DFT results

| compound | symmetry | case | method | remark | result |
|---|---|---|---|---|---|
| monoclinic HfO2 | P21/c | Lu on Hf's site, net spin 1 μB at charge 0 and 0 μB at charge -1 | HISS | the same atoms are lower as another defect; such values missed their lab check | effective phonon energy (charge 0, along the 0/-1 configuration coordinate) 28 meV; relaxation energy (charge -1, from the geometry of charge 0) 1.43 eV; Huang Rhys factor (charge -1, from the geometry of charge 0) 42; effective phonon energy (charge -1, along the 0/-1 configuration coordinate) 30 meV; emission width at 0 K (electron capture at charge 0) 0.55 eV |
| monoclinic zirconium oxide | #14 | germanium-on-zirconium substitution, spin-polarized, total moment 1 μB at charge state +1 and 0 μB at charge state 0 | HSE06 | such values missed their lab check | effective phonon energy (charge +1, along the +1/0 configuration coordinate) 34 meV; relaxation energy (charge 0, from the geometry of charge +1) 1.23 eV; Huang Rhys factor (charge 0, from the geometry of charge +1) 28; effective phonon energy (charge 0, along the +1/0 configuration coordinate) 39 meV; emission width at 0 K (electron capture at charge +1) 0.58 eV |
| monoclinic indium gallium zinc oxide | #10 | nitrogen at an interstitial site, no cation disorder, net spin moment per supercell 0 μB in charge state +5 and 1 μB in charge state +4 | r2SCAN | one charge is never the lowest (negative U); an unsure charge correction; one charge would lose its carrier to a band; such values missed their lab check | effective phonon energy (charge +5, along the +5/+4 configuration coordinate) 23 meV; relaxation energy (charge +4, from the geometry of charge +5) 1.48 eV; Huang Rhys factor (charge +4, from the geometry of charge +5) 54; effective phonon energy (charge +4, along the +5/+4 configuration coordinate) 24 meV |
| gallium mononitride | - | potassium-on-gallium substitution, spin-polarized, total moment 0 μB at charge state +2 and 1 μB at charge state +1 | r2SCAN | the spin is unsure; may be a broken-symmetry spin state; one charge would lose its carrier to a band; such values missed their lab check | effective phonon energy (charge +2, along the +2/+1 configuration coordinate) 28 meV; relaxation energy (charge +1, from the geometry of charge +2) 0.33 eV; Huang Rhys factor (charge +1, from the geometry of charge +2) 8.7; effective phonon energy (charge +1, along the +2/+1 configuration coordinate) 25 meV; emission width at 0 K (electron capture at charge +2) 0.29 eV |
| α-quartz silicon(IV) oxide | #154 | hydrogen at an interstitial site neighboring fluorine at an interstitial site, spin-polarized, total moment 1 μB at charge state +1 and 0 μB at charge state 0, not the lowest-energy structure but a metastable one at charge state +1 | HISS | such values missed their lab check | effective phonon energy (charge +1, along the +1/0 configuration coordinate) 29 meV; relaxation energy (charge 0, from the geometry of charge +1) 2.04 eV; Huang Rhys factor (charge 0, from the geometry of charge +1) 45; effective phonon energy (charge 0, along the +1/0 configuration coordinate) 41 meV; emission width at 0 K (electron capture at charge +1) 0.76 eV |